DFT results

Formula & Space group & Functional & Remark & Energy of mixing from MgO and ZnO in the Fm-3m structure [meV/atom] \\
\hline
Mg3ZnO4 & Pm-3m & PBE+D3(BJ) & doubtful: it includes the strain energy of another functional's geometry & -3.162 \\